Computed values

- Ca2RhTiO6 (P21/c): DFT (r2SCAN) average phonon frequency of the Ca atoms 202 1/cm, average phonon frequency of the Rh atoms 266 1/cm, average phonon frequency of the Ti atoms 261 1/cm, average phonon frequency of the O atoms 402 1/cm
- Bi5Fe2O12 (C2/m): r²SCAN+U average phonon frequency of the Bi atoms 108 1/cm, average phonon frequency of the Fe atoms 242 1/cm, average phonon frequency of the O atoms 342 1/cm
- CuSr2O2Br (R-3m, #166): DFT (r2SCAN) average phonon frequency of the Sr atoms 130 1/cm, average phonon frequency of the Cu atoms 171 1/cm, average phonon frequency of the O atoms 395 1/cm, average phonon frequency of the Br atoms 95 1/cm
- In2SrP2 (P63/mmc, #194): r²SCAN+rVV10 average phonon frequency of the Sr atoms 118 1/cm, average phonon frequency of the In atoms 115 1/cm, average phonon frequency of the P atoms 257 1/cm
- Ba2SiO2S2 (P21/m, #11): DFT (r2SCAN) average phonon frequency of the Ba atoms 92 1/cm, average phonon frequency of the Si atoms 492 1/cm, average phonon frequency of the O atoms 411 1/cm, average phonon frequency of the S atoms 228 1/cm
- Nb2CrS6 (C2/m, #12): r²SCAN+rVV10 average phonon frequency of the Cr atoms 221 1/cm, average phonon frequency of the Nb atoms 138 1/cm, average phonon frequency of the S atoms 270 1/cm
- Cu3SbSe4 (P-43m): DFT (r2SCAN) average phonon frequency of the Cu atoms 124 1/cm, average phonon frequency of the Sb atoms 126 1/cm, average phonon frequency of the Se atoms 144 1/cm
- double perovskite IrMgNd2O6: DFT (r2SCAN) average phonon frequency of the Nd atoms 133 1/cm, average phonon frequency of the Mg atoms 348 1/cm, average phonon frequency of the Ir atoms 193 1/cm, average phonon frequency of the O atoms 422 1/cm
- Ag2TlAsS4 (I222, #23): DFT (r2SCAN) average phonon frequency of the Tl atoms 41 1/cm, average phonon frequency of the Ag atoms 61 1/cm, average phonon frequency of the As atoms 215 1/cm, average phonon frequency of the S atoms 218 1/cm
- MoCa3O6 (P21/c, #14): DFT (r2SCAN) average phonon frequency of the Ca atoms 218 1/cm, average phonon frequency of the Mo atoms 258 1/cm, average phonon frequency of the O atoms 405 1/cm
- CaAlO(BO3) (Ccc2): DFT (r2SCAN) average phonon frequency of the Ca atoms 219 1/cm, average phonon frequency of the Al atoms 486 1/cm, average phonon frequency of the B atoms 907 1/cm, average phonon frequency of the O atoms 500 1/cm
- lithiowodginite (Ta3LiO8): DFT (r2SCAN) average phonon frequency of the Li atoms 270 1/cm, average phonon frequency of the Ta atoms 176 1/cm, average phonon frequency of the O atoms 466 1/cm
- Co2MgO4 (Fd-3m, #227): r²SCAN+U average phonon frequency of the Mg atoms 366 1/cm, average phonon frequency of the Co atoms 356 1/cm, average phonon frequency of the O atoms 534 1/cm
- SnKPS4 (P21/c, #14): DFT (r2SCAN) average phonon frequency of the K atoms 85 1/cm, average phonon frequency of the Sn atoms 84 1/cm, average phonon frequency of the P atoms 403 1/cm, average phonon frequency of the S atoms 224 1/cm
- RbBF4 (Pnma, #62): DFT (r2SCAN) average phonon frequency of the Rb atoms 79 1/cm, average phonon frequency of the B atoms 908 1/cm, average phonon frequency of the F atoms 338 1/cm
- B3N3H3Br3 (Pnma, #62): r²SCAN+rVV10 average phonon frequency of the B atoms 806 1/cm, average phonon frequency of the N atoms 698 1/cm, average phonon frequency of the H atoms 1736 1/cm, average phonon frequency of the Br atoms 110 1/cm
- SnPd2O6 (C2/m, #12): r²SCAN+rVV10 average phonon frequency of the Pd atoms 267 1/cm, average phonon frequency of the Sn atoms 194 1/cm, average phonon frequency of the O atoms 491 1/cm
- Bi2Se2S (R-3m, #166): r²SCAN+rVV10 average phonon frequency of the Bi atoms 76 1/cm, average phonon frequency of the Se atoms 126 1/cm, average phonon frequency of the S atoms 172 1/cm
- mixed-valence perovskite AuCsI3: r²SCAN+rVV10 average phonon frequency of the Cs atoms 38 1/cm, average phonon frequency of the Au atoms 86 1/cm, average phonon frequency of the I atoms 72 1/cm
- Zr2Ni2Sn (P42/mnm): DFT (r2SCAN) average phonon frequency of the Zr atoms 154 1/cm, average phonon frequency of the Ni atoms 168 1/cm, average phonon frequency of the Sn atoms 127 1/cm
- HfLaSbO6 (P312, #149): DFT (r2SCAN) average phonon frequency of the La atoms 117 1/cm, average phonon frequency of the Hf atoms 156 1/cm, average phonon frequency of the Sb atoms 240 1/cm, average phonon frequency of the O atoms 435 1/cm
- Ba2CoAs2O8 (P-1, #2): r²SCAN+U average phonon frequency of the Ba atoms 95 1/cm, average phonon frequency of the Co atoms 206 1/cm, average phonon frequency of the As atoms 326 1/cm, average phonon frequency of the O atoms 429 1/cm
- Ba3SrIr2O9 (C2/c): DFT (r2SCAN) average phonon frequency of the Ba atoms 79 1/cm, average phonon frequency of the Sr atoms 178 1/cm, average phonon frequency of the Ir atoms 199 1/cm, average phonon frequency of the O atoms 374 1/cm
- ErSeO3Cl (Pnma, #62): DFT (r2SCAN) average phonon frequency of the Er atoms 132 1/cm, average phonon frequency of the Se atoms 260 1/cm, average phonon frequency of the Cl atoms 147 1/cm, average phonon frequency of the O atoms 436 1/cm
- ZnCa2SbAs (P21/m, #11): r²SCAN+rVV10 average phonon frequency of the Ca atoms 157 1/cm, average phonon frequency of the Zn atoms 139 1/cm, average phonon frequency of the Sb atoms 99 1/cm, average phonon frequency of the As atoms 153 1/cm
- TaCoSr4O8 (Cmmm, #65): r²SCAN+U average phonon frequency of the Sr atoms 144 1/cm, average phonon frequency of the Co atoms 331 1/cm, average phonon frequency of the Ta atoms 194 1/cm, average phonon frequency of the O atoms 413 1/cm
- In2NiBiO6 (R3, #146): r²SCAN+U average phonon wavenumber 293 1/cm, Debye temperature from the mean phonon frequency 561 K, largest phonon band gap 7 1/cm, energy of zero-point lattice vibrations 54.4 meV per atom, constant-volume specific heat capacity at 298 K 0.348 J/g·K
- Mn3K2S4 (P2/c, #13): DFT (r2SCAN) average phonon frequency of the K atoms 95 1/cm, average phonon frequency of the Mn atoms 175 1/cm, average phonon frequency of the S atoms 224 1/cm
- GaNb4C3 (P63/mmc, #194): DFT (r2SCAN) average phonon frequency of the Nb atoms 213 1/cm, average phonon frequency of the Ga atoms 141 1/cm, average phonon frequency of the C atoms 590 1/cm
- CaGeO3 (C2/c, #15): DFT (r2SCAN) average phonon frequency of the Ca atoms 224 1/cm, average phonon frequency of the Ge atoms 293 1/cm, average phonon frequency of the O atoms 451 1/cm
- CdO (P63mc, #186): DFT (r2SCAN) average phonon wavenumber 254 1/cm, Debye temperature from the mean phonon frequency 488 K, largest phonon band gap 147 1/cm, energy of zero-point lattice vibrations 47.3 meV per atom, constant-volume specific heat capacity at 298 K 0.331 J/g·K; vs experiment: CdO (NaCl structure, Fm-3m): Debye temperature = 255 K (diffraction, neutral-atom scattering factors, X-ray Debye-Waller factors)
- Ba11In6O3 (I4/mcm): DFT (r2SCAN) average phonon frequency of the Ba atoms 71 1/cm, average phonon frequency of the In atoms 77 1/cm, average phonon frequency of the O atoms 207 1/cm